Calculated properties

LiLaGeP2 [Pmmm] was studied in r2SCAN, where its DOS within ~0.2 eV of EF equals 0.282 states/eV per atom. Within PBE, Cd2AsCl [R-3m] is found to have a heat of formation of -0.36 eV per atom.